First-principles data

half-Heusler LaPtBi (space group F-43m) | PBEsol0 | calculated E_gap: 0.74 eV
SnGeH, two-dimensional crystal, F-terminated in place of the outermost H | PBE | calculated E_gap: 0.00 eV
mäkinenite (NiSe) | PBE | calculated E_gap: 0.00 eV
TiAl(001) surface (space group C2/m), d_slab = 17.3 Å | optB86b-vdW | calculated E_gap: 0.00 eV; vs experimental value: bulk TiAl (phase not stated): band gap 0 eV (metallic, no gap)